r2SCAN ΔSCF on r2SCAN+rVV10 geometries run on bare m-HfO2(001) surface, surface Hf atom (bonded to 5 O, and to F of the adsorbate; 0.9 Å below the adsorbate-free surface's top heavy atom; Hf-O 2.01 to 2.19 Å, Hf-adsorbate F 2.12 Å) beside reacted hexafluorobutadiene (split into C4F4 (on Hf and O) and 2 × F (on Hf)), adsorbate coverage of 0.95 per nm² (remark: its lab check passed, but had no case like this; the surface is metastable, as it has a lower form; its calibration, in a metal, may not carry over; other products may be lower; less sure for a transition metal in a compound) finished: binding energy Eb of the hafnium 4f7/2 level with respect to the vacuum level of the surface without adsorbates (calibrated to one measured line) = 21.80 eV